Computed values

According to r²SCAN, La₃Pt₄In₂Ge₂ (lanthanum platinum indium germanide) [P-3m1] has a closest Pt–Ge contact distance of 2.59 Å, a closest Pt–In contact distance of 2.75 Å and a closest La–Pt contact distance of 3.02 Å.
According to r2SCAN+rVV10, PaZrI₄ (protactinium zirconium iodide) [Cm] has a closest Zr–I contact distance of 2.94 Å and a closest Pa–I contact distance of 3.07 Å.
At the r²SCAN level, Sr₃Ac₂UN₆ (strontium actinium uranium nitride) [C2/m] shows a closest U–N contact distance of 2.25 Å, a closest Sr–N contact distance of 2.62 Å and a closest Ac–N contact distance of 2.67 Å.
According to r²SCAN, the La-Rh-Au compound La₃Rh₇Au₂ [R-3m] has a Rh–Rh nearest-neighbor distance of 2.67 Å, a closest Rh–Au contact distance of 2.76 Å, a closest La–Rh contact distance of 3.05 Å and a closest La–Au contact distance of 3.12 Å.
According to r2SCAN+rVV10, CsLiTiSe3 [Cmcm] has a closest Ti–Se contact distance of 2.30 Å, a closest Li–Se contact distance of 2.54 Å and a closest Cs–Se contact distance of 3.52 Å.
According to r2SCAN+rVV10, C₇H₁₂O₁₀SZn [Cc] has a closest H–O contact distance of 0.98 Å, a closest H–C contact distance of 1.08 Å, a closest C–O contact distance of 1.27 Å, a C–C nearest-neighbor distance of 1.38 Å, a closest O–S contact distance of 1.46 Å and a closest Zn–O contact distance of 2.05 Å.
At the r2SCAN+rVV10 level, BaYGaS₄ (barium yttrium gallium sulfide) [P2₁/m] shows a closest Ga–S contact distance of 2.23 Å, a closest Y–S contact distance of 2.72 Å and a closest Ba–S contact distance of 2.99 Å.
According to r²SCAN, the La-Pt-Sn compound La₄Pt₃Sn [Pmm2] has a closest La–Pt contact distance of 3.00 Å and a closest Pt–Sn contact distance of 3.00 Å.
According to r²SCAN, Sr8ZnGa2 [C2/m] has a closest Sr–Ga contact distance of 3.22 Å and a closest Sr–Zn contact distance of 3.42 Å.
According to r2SCAN+rVV10, ordered MnSe₁.₅S₀.₅ [P-3m1] has a closest Mn–S contact distance of 2.36 Å and a closest Mn–Se contact distance of 2.47 Å.
At the r²SCAN level, the Sr-Mg-Ag-Zn compound SrMgAgZn [R3m] shows a closest Mg–Ag contact distance of 2.74 Å, a closest Mg–Zn contact distance of 2.76 Å and a closest Sr–Ag contact distance of 3.16 Å.
At the r²SCAN level, FeGeO [Amm2] shows a closest Fe–O contact distance of 1.92 Å, a closest Ge–O contact distance of 2.15 Å and a closest Fe–Ge contact distance of 2.62 Å.